With rev-vdW-DF2 on r2SCAN+rVV10 geometries, we obtain for one Cl2 molecule in fluorine-doped silicate glass (SiOF) with 7 at% F (Si36F8O68 supercell) (passing through a ring of 8 Si and 8 O at one periodic cell's bottleneck, centred 2.44 Å from the nearest atom of the undisturbed structure, closest contact 2.84 Å between Cl of the gas and O of the glass) (remark: not checked against measurements; the glass is a bond-switching model) a gas permeation barrier, taken as the maximum insertion energy along the easiest path through the glass with respect to the free gas of 0.98 eV and a diffusion activation energy ED (maximum along the most favourable pathway through the glass, measured from the most stable site) of 1.42 eV.

With r2SCAN-D4//ωB97X-D3(BJ), we obtain for gaseous Mn(EtCp)2 (name: bis(ethylcyclopentadienyl)manganese) (remark: not checked against measurements; a ground state's spin is unsure) a vertical electron affinity of 0.42 eV.

Calculations on cyclo[C(CC)CHCH(O)CHCHCH]* + * → cyclo[C(CC)CCH(O)CHCHCH]* + H* over Mo(111) with rev-vdW-DF2 (remark: this method missed its lab check) yield an activation energy from the adsorbed reactant of 0.66 eV.

With LAK on r2SCAN geometries, we obtain for an In atom (neighbours O at 2.07, 2.11, 2.12, 2.17 and 2.17 Å; nearest metal Zn at 2.95 Å; 3.2 Å from the defect) at interstitial H (charge 0; as H on metal; nearest metals Zn at 1.9 Å, Zn at 2.2 Å, Zn at 2.7 Å, Zn at 2.7 Å and Zn at 2.9 Å) in amorphous indium zinc oxide with an atomic In:Zn ratio of 1:3 (remark: a learned potential made the glass; this form is never the stable one in HSE06) a local s spin magnetization inside the PAW sphere of -0.001 electrons, an atomic p spin population (PAW sphere) of -0.001 electrons and a d spin density integrated over the atom's PAW sphere of 0.000 electrons.

With CCSD(T)//PBE0-D3(BJ), we obtain for the gas-phase reaction Pb(OEt)4 → PbH(OEt)3 + MeCHO (remark: not checked against measurements) an enthalpy change of the reaction at 298 K of 49.5 kJ mol⁻¹.

Calculations on the point defect Y_i in diamond cubic silicon (net magnetization 0 μB (q = +3), 1 μB (q = +2)) with DD-r2SCAN (remark: such values missed their lab check) yield a vertical emission energy for recombination of a conduction band electron with the defect in charge state +3 of 0.87 eV, a vertical photoionization energy for electron emission from charge state +2 of 1.01 eV, a vertical PL energy, valence band hole captured by the defect at q = +2 of 0.14 eV and a vertical optical transition energy for hole ionization at q = +3 of 0.27 eV.

Calculations on SiClF* → SiF* + Cl* on Si/Ti-terminated Ti5Si3(0001) with harmonic transition-state theory on r2SCAN+rVV10//rev-vdW-DF2 (remark: the same calculation in rev-vdW-DF2 missed its lab check on barriers; run without spin, with rev-vdW-DF2's change with spin added; the program warned about an electronic state; the barrier may be too low, as DFT didn't follow the whole path) yield a lg(k_fwd/s⁻¹) at 200 °C of 7.7, a lg(k_fwd/s⁻¹) at 300 °C of 8.7, a lg(k_fwd/s⁻¹) at 400 °C of 9.4 and a log10 kb (s⁻¹ per site, unit coverages) at 300 °C of 0.3.

Calculations on the reaction Ru(Me-amd)2(CO)2(g) + SiH3CH3(g) → RuSi(s) + 2 CH3NCCH2(g) + 2 HCN(g) + 2 CO(g) + 4 H2(g) + CH4(g) (Me-amd: N,N'-dimethylacetamidinate) with r2SCAN+rVV10//rev-vdW-DF2 (remark: this method missed its lab check, putting depositions too far uphill) yield an electronic contribution to the reaction energy of 8.01 eV, a free energy of reaction, ΔGr, at 200 °C and a partial pressure of 1 bar for each gas of 0.95 eV, a free energy of reaction, ΔGr, at 300 °C and a partial pressure of 1 bar for each gas of -0.30 eV and a free energy of reaction, ΔGr, at 400 °C and a partial pressure of 1 bar for each gas of -1.55 eV.

With LAK on r2SCAN geometries, we obtain for an O atom (bonded to 1 Ga and 3 Zn at 1.93 to 2.02 Å) in amorphous gallium zinc oxide with an atomic Ga:Zn ratio of 1:2 (pristine, quenched model 1) (remark: such values missed their lab check; a learned potential made the glass) a NQCC C_Q for ¹⁷O of 1.43 MHz.

With LAK + Boltzmann transport with a constant mean free path, we obtain for tetragonal LuNiBC (#129) (r²SCAN geometry) (remark: not checked against measurements) a [ρ(B) − ρ(0)]/ρ(0) (orbital, B ⊥ J, mean of three axes, Bλ = 100 T nm) of 0.54 %, a [ρ(B) − ρ(0)]/ρ(0) (orbital, B ⊥ J, mean of three axes, Bλ = 1000 T nm) of 18 %, a longitudinal orbital MR ratio [ρ(B) − ρ(0)]/ρ(0) at Bℓ = 100 T nm, three-axis mean of 0.17 % and a longitudinal orbital MR ratio [ρ(B) − ρ(0)]/ρ(0) at Bℓ = 1000 T nm, three-axis mean of 3.5 %.

With RPBE on r2SCAN+rVV10 geometries, we obtain for single Fe atom on suspended 1H-MoS2 monolayer with a 21.8° 5-7 tilt grain boundary having Mo-Mo bonds (remark: the same calculation in r2SCAN+rVV10 missed its lab check) an E_bind at the most favourable binding site, free-atom reference, positive when bound of 3.71 eV, a transition-state energy relative to the isolated atom, for passage through the sheet of -2.80 eV, an energy at the most stable site relative to an adatom on the pristine sheet of -2.14 eV and an energy difference between the penetration transition state and an adatom on the pristine sheet, positive if the transition state is higher of -1.23 eV.

With DFT (r2SCAN), we obtain for the point defect V_N in w-aluminum nitride (net magnetization 0 μB (q = -1), 1 μB (q = -2)) (remark: the spin is unsure; a lower electronic state was found; such energies were too low in their lab check) a vertical photoionization energy for electron emission from charge state -2 of 1.28 eV and a vertical PL energy, valence band hole captured by the defect at q = -2 of 3.62 eV.

With HSE06 (relaxed in HSE06), we obtain for H interstitial in amorphous In-Ga-Zn-O (In:Ga:Zn = 1:2:1) (EF = EC, 32 sampled sites capable of trapping electrons) (remark: a learned potential made the glass) a percentage of sites whose stable charge state is +1 of 94 % and a percentage of sites whose stable charge state is -1 of 6 %.

With binary-encounter-Bethe (BEB) theory on Hartree-Fock orbitals with an ωB97M-V threshold, we obtain for gaseous PO2Br (name: bromodioxophosphorus) (remark: not checked against measurements) an electron-impact TICS at 100 eV of 7.98 Å², an electron-impact TICS at 200 eV of 6.59 Å², an electron-impact TICS at 500 eV of 3.99 Å² and an electron-impact TICS at 1000 eV of 2.44 Å².

Calculations on the reaction Co(acac)* + H* → Co* + Hacac* on Co/Si-terminated CoSi(100) (Hacac: acetylacetone (enol), acac: acetylacetonate) with harmonic transition-state theory on rev-vdW-DF2 (remark: this method missed its lab check on barriers; the saddle is only one stage's, and another may be higher; DFT didn't follow the whole path) yield a log10 of the forward rate coefficient in s⁻¹ per surface site at 200 °C, for unit coverages of the reactants of -8.5, a log10 of the forward rate coefficient in s⁻¹ per surface site at 300 °C, for unit coverages of the reactants of -4.8, a log10 of the forward rate coefficient in s⁻¹ per surface site at 400 °C, for unit coverages of the reactants of -2.2 and a log10 kb (s⁻¹ per site, unit coverages) at 300 °C of 2.9.

With ωB97X-D3(BJ), we obtain for gaseous LaCl3(PH3) (name: trichloro(phosphine)lanthanum) a ZPVE of 0.808 eV, a lowest vibrational frequency in the harmonic approximation of 16 cm⁻¹ and an ω_max (harmonic) of 2530 cm⁻¹.